tetragonal Rh3Pt3Au2Zn4 (space group #139) | DFT-LDA | density of states within about 0.4 eV of the Fermi level: 0.728 states/eV per atom
monoclinic Sc6BiSb3Te2 (space group #5) | DFT (PBEsol) (remark: doubtful: it relaxed to a cell whose proportions differ from the given one's by over 8%) | density of states within about 0.4 eV of the Fermi level: 0.441 states/eV per atom | highest zone-centre vibration of the computed cell: 223.8 cm⁻¹ | energy of mixing from Sc3Sb2Te and Sc3Bi2Te in the Immm structure: -0.017 meV/atom